Calculated properties

Calculations on a C atom (in CHO2; bonded to H and 2 O) of reacted HCOOH (split into CHO2 (on Y) and H (on O)) on hydroxylated bixbyite Y2O3(111) surface with 3.1 bridging OH groups per nm² (adsorbate coverage of 0.52 per nm²) with r²SCAN ΔSCF on r²SCAN+rVV10 geometries (remark: its lab check passed, but had no case like this; other products may be lower; less sure, as electrons probably drifted into a level that the hole pulls down) yield a binding energy Eb of the carbon 1s level with respect to the vacuum level of the surface without adsorbates (calibrated to one measured line) of 292.63 eV. With harmonic transition-state theory on r²SCAN+rVV10//rev-vdW-DF2, we obtain for the reaction Al(C2H5)Cl2* → Al(C2H5)Cl* + Cl* on Al/Ru-terminated RuAl(110) (remark: the same calculation in rev-vdW-DF2 missed its lab check on barriers; the saddle is mainly another motion than the bond's breaking; the slab's lower magnetic state isn't used) a log10 of the forward rate constant in s⁻¹ at 200 °C of 10.3, a log10 of the forward rate constant in s⁻¹ at 300 °C of 10.8, a log10 of the forward rate constant in s⁻¹ at 400 °C of 11.2, a log10(k_rev/s⁻¹) at 300 °C, per site at unit coverages of 11.8 and a log10 of the fraction of gas-phase collisions with the surface that lead to reaction at 300 °C of 0.0. With RPBE//r²SCAN+rVV10, we obtain for the removal of one surface atom as SiI(g) on H-passivated Si(110) (one H per top Si atom) in which 7.2 H/nm² have been swapped for I (1.25 nm² supercell) (remark: not checked against measurements; a rebuilt layer, which a real surface needn't reach; an upper bound) a minimum removal energy over the sites sampled, any ligands coming from the surface of 3.74 eV. With G0W0@ωB97X-D3(BJ)//ωB97X-D3(BJ), we obtain for gaseous MoCp2Br2 (name: dibromobis(cyclopentadienyl)molybdenum) (remark: not checked against measurements) a binding energy of occupied level 7, counted from the highest, with levels of like energy grouped of 10.1 eV, a binding energy of occupied level 8, counted from the highest, with levels of like energy grouped of 10.3 eV, a binding energy of occupied level 9, counted from the highest, with levels of like energy grouped of 10.7 eV, a binding energy of occupied level 10, counted from the highest, with levels of like energy grouped of 10.8 eV, a binding energy of occupied level 11, counted from the highest, with levels of like energy grouped of 13.3 eV and a binding energy of occupied level 12, counted from the highest, with levels of like energy grouped of 13.9 eV. With r²SCAN+rVV10 on rev-vdW-DF2 geometries, we obtain for an ordered monolayer of the thiol C8H18S (R-SH → RS* + ½ H2, R = octyl) on bare Nb(110) (4.34 molecules per nm², 1 per cell) (remark: this kind of calculation missed its lab check; such changes were mostly too negative) a change in work function after coating (Δφ) of -2.27 eV. Calculations on niobium silicide (NbSi2) (P6222) (C40 structure, uniaxial tension along [10-10], all other stress components relaxed) with r2SCAN yield a Young's modulus E in the linear elastic regime of 343 GPa. With r2SCAN, we obtain for an O atom (bonded to 3 Ga; 2.71 Å from the defect) (the higher in shift of 2 such) at interstitial H (charge -1; as H on metal; nearest metals Ga at 1.6 Å, Ga at 2.3 Å, Ga at 3.0 Å, Ga at 3.1 Å and Ga at 3.2 Å) in Ga2O3 with an amorphous structure (remark: not checked against measurements; a learned potential made the glass; usually not the lowest form at this charge; without the cell's charged background, about 0.2 eV higher per unit of positive charge; with the core hole its sign may differ) an initial-state contribution to the O 1s binding energy shift from the average over O atoms in the defect-free film of -0.08 eV and an O 1s binding energy shift in the initial-state approximation, relative to the same atom without the defect of -0.33 eV. With r²SCAN+rVV10 + harmonic transition-state theory on rescaled rev-vdW-DF2 geometries and vibrations, we obtain for nitrogen ingress at the (111) face of molybdenum (N overlayer of areal density 9.7 nm⁻² (5 atoms per cell), most weakly held atom penetrating from its optimal site on the surface to its optimal site no more than 2.15 Å beneath it, remainder left adsorbed) (remark: not checked against measurements; the layer reconstructs the surface, and other reconstructions may be lower; a whole plane shifted sideways, so it may depend on the slab's size; rough, as the saddle is mainly a motion of other atoms; the saddle leads to a state with another adatom moved) a decadic logarithm of the 200 °C rate coefficient in s⁻¹ of -10.5, a decadic logarithm of the 300 °C rate coefficient in s⁻¹ of -6.4 and a decadic logarithm of the 400 °C rate coefficient in s⁻¹ of -3.5. With optB88-vdW on rev-vdW-DF2 geometries, we obtain for an ordered monolayer of the carboxylic acid C12H24O3 (R-COOH → RCOO* + ½ H2, R = 11-hydroxyundecyl) on pristine Pt(111) (coverage 5 molecules nm⁻², 1 per surface cell) (remark: not checked against measurements) a per-molecule reaction energy ΔEr (from the uncoated surface and gaseous reactant, ΔEr < 0 favorable) of -1.62 eV. Calculations on an In atom (bonded to 6 O at 2.09 to 2.42 Å) in amorphous phase of In-Ga-Zn-O with 5:1:3 cation stoichiometry (pristine, quenched model 5) with HSE06 on r²SCAN geometries (remark: such values missed their lab check, which had only other elements; a learned potential made the glass) yield a ¹¹⁵In quadrupolar coupling constant C_Q of -242 MHz. With harmonic transition-state theory on optB88-vdW//rev-vdW-DF2, we obtain for the reaction SiF3CH3* → CH3* + SiF3* on Mo/Si-terminated tetragonal MoSi2(110) (remark: the same calculation in rev-vdW-DF2 missed its lab check on barriers; DFT didn't follow the whole path) a log10 of the forward rate constant in s⁻¹ at 200 °C of 1.4, a log10 of the forward rate constant in s⁻¹ at 300 °C of 3.1, a log10 of the forward rate constant in s⁻¹ at 400 °C of 4.3, a log10(k_rev/s⁻¹) at 300 °C, per site at unit coverages of 2.3 and a log10 of the fraction of gas-phase collisions with the surface that lead to reaction at 300 °C of -8.7. With HISS, we obtain for In substituting for Si near the a-SiO2/a-InGaZnO4 interface (0.3 Å into the amorphous SiO2 from interface 2, at a site bonded to 4 O, Fermi level at the VBM of amorphous InGaZnO4, against tetragonal In and Si) (remark: one site in one model; a hybrid's energy for a metal is a doubtful reference; not checked against measurements) a formation energy of the defect with charge q = +1 of 5.64 eV, a formation energy of the defect with charge q = 0 of 6.52 eV and a formation energy of the defect with charge q = -1 of 7.86 eV. Calculations on the recoil ejection of NH3 from the surface of AlN(0001) fully capped at the top Al atoms by NH2 (three in four) and NH3 (one in four) (single trajectory, recoil energy 2.618 eV, whole NH3 group kicked along the outward surface normal, 1 N–Al bond to the surface, group's N atom 0.61 Å below the topmost atom, 1.00 nm² cell, 0 K) with r²SCAN molecular dynamics (remark: may be off, as the trajectory didn't conserve energy well) yield a NH3 height at 154.3 fs relative to its initial position of 3.51 Å. Calculations on the band of the skeletal bend at CH bonded to two C and Ir (mixed with the skeletal bend at Ir bonded to four C and two O; the higher in wavenumber of 2 such; one mode per cell) at the reacting site after the step O-H* + Ir(EtCp)(cod) → O-Ir(cod)* + EtCpH (cod = 1,5-cyclooctadiene) on α-cristobalite SiO2(101) slab bearing 4.9 single silanols (≡Si-OH) per square nanometer of surface (1.6 nm² surface cell) with PBEsol (remark: not checked against measurements; another conformer than in r2SCAN+rVV10; the product may have lower forms; rough, from few k-points) yield a sum of the two in-plane components of the infrared intensity per cell of 8.6 km/mol. With HSE06, we obtain for a Cr_{Al} center in luzonite-type Ga0.75Al0.25As (ordered compound, μi set to the pure elements) (remark: a hybrid suits this metal reservoir poorly; not checked against measurements) a formation energy ΔEf with the Fermi level at the center of the bandgap of 1.74 eV, a thermodynamically stable charge state at EF = E_VBM + Eg/2 of -1 e, a formation energy E_f of the defect with charge +1 for a Fermi level at the top of the valence band of 1.63 eV, a formation energy E_f of the defect with charge 0 for a Fermi level at the top of the valence band of 1.83 eV and a formation energy E_f of the defect with charge -1 for a Fermi level at the top of the valence band of 2.57 eV. Calculations on a C atom (bonded to 3 H and C; one of 4 alike) of intact adsorbed SiH3(NiPr2) on bare monoclinic ZrO2(-111) (coverage 0.75 per nm²) with PBEsol ΔSCF on r²SCAN+rVV10 geometries (remark: its lab check passed, but had no case like this) yield a binding energy Eb of the carbon 1s level with respect to the vacuum level of the surface without adsorbates (calibrated to one measured line) of 289.53 eV. Calculations on N substituting for O near the a-Al2O3/a-InGa3Zn2O8 interface (2.5 Å deep in the a-InGa3Zn2O8 layer measured from interface 1, bonded to 2 Ga and 2 Zn) with r2SCAN (remark: one site in one model; a metastable level in HSE06; the glass itself may hold the carrier; includes a wider rearrangement of the stack; the same calculation in HSE06 missed its lab check) yield a +1/0 CTL referenced to the VBM of amorphous InGa3Zn2O8 of 0.89 eV. Calculations on a chromium adatom on rhodium (100) with transition-state theory on r²SCAN+rVV10 (remark: this method missed its lab check on barriers; the program warned about an electronic state; functionals disagree on its spin) yield a hopping rate per path in the easiest direction at 25 °C of 85 s⁻¹, a hopping rate per path in the easiest direction at 100 °C of 12000 s⁻¹, a hopping rate per path in the easiest direction at 250 °C of 3.2e+06 s⁻¹ and a hopping rate per path in the easiest direction at 400 °C of 7.2e+07 s⁻¹. Calculations on the TaSi2 film grown by thermal ALD from sequential TaF5 and SiH2Cl2 exposures, in that order, on Si-terminated TaSi2(10-12) (doses: 10 Pa for 2 s then 100 Pa for 10 s, with 5 s purges) with a mean-field microkinetic model on rev-vdW-DF2 (worse than guessing on published processes) (remark: this model missed its lab check; some by-products' volatility is assumed; whether it grows is reversed if a metal atom can join or leave the film with one halogen; saturation is unsure, as dense layers rebuild the surface; self-limited growth; the amount may depend on the film's assumed reach) yield a net growth per cycle (GPC) of Si at 300 °C of 7.9 atoms/nm², a net growth per cycle (GPC) of Ta at 300 °C of 4.0 atoms/nm², a net growth per cycle (GPC) of Si at 400 °C of 4.5 atoms/nm² and a net growth per cycle (GPC) of Ta at 400 °C of 2.3 atoms/nm². With HSE06 ΔSCF on r²SCAN geometries, we obtain for Ge on Si's site next to a vacancy of C in 4H-SiC (P63mc) (4H polytype, charge -2, on the C site with 4 Si at 1.89 Å and the Si site with 4 C at 1.89 to 1.90 Å, atom: Ge with 3 C at 2.00 to 2.04 Å and 1 Si at 2.55 Å, part of the defect) (remark: such values missed their lab check) a Ge 2p core-level binding energy shift relative to substitutional Ge on the Si site in charge state 0 of -1.78 eV. Calculations on BAs (space group F-43m) doped with Sn to 2.3×10²¹ cm⁻³ (6.25% substitution of B) (neutral dopants on a regular lattice, r2SCAN cell of the dopant-free crystal, SOC off) with TASK on r²SCAN geometries (remark: not checked against measurements; the Fermi level is uncertain) yield a Fermi energy measured from the bottom of the conduction band of 0.461 eV. With B3LYP-D4/C-PCM, we obtain for the second transition state in the aqueous cleavage of the Si-O bond of Si(NH2)2(OH)-OSiH3 (a cluster model of silicon oxynitride) by F⁻ with NH4⁺ (3 further explicit waters, etchant at 1 mol/L, its parts already together, associative path; at this point: H transfer) a Si-O bond distance (bond to the leaving group) of 1.665 Å and an imaginary frequency (absolute value) of 974 1/cm. With r²SCAN+rVV10//rev-vdW-DF2, we obtain for the reaction MoF6* → MoF5* + F* on Si-terminated Mo3Si(110) precovered with 14.8 F per nm² (supercell area of 1.35 nm²) (remark: the same calculation in rev-vdW-DF2 missed its lab check on clean surfaces' barriers; the layer has a lower arrangement that the search missed; the saddle has no imaginary mode on a rigid slab; the surface itself rearranges; the layer rearranges into a higher form than its reference, and a lower one may exist; may include a further rebuilding of the surface; any barrier to entering the layer is left out) an apparent activation barrier, referenced to the gas-phase reactant of -0.68 eV. With HISS, we obtain for missing O atom with 2 H atoms added, near the boundary of amorphous HfO2 on amorphous SiO2 (1.5 Å deep in a-SiO2, measured from interface 1) (remark: one site in one model; the passivant doesn't stay bonded at the defect; includes a wider rearrangement of the stack; an unsure charge correction; its depth differs with its charge; the same calculation in HSE06 missed its lab check) a +4/+2 CTL referenced to the VBM of amorphous HfO2 of 3.01 eV.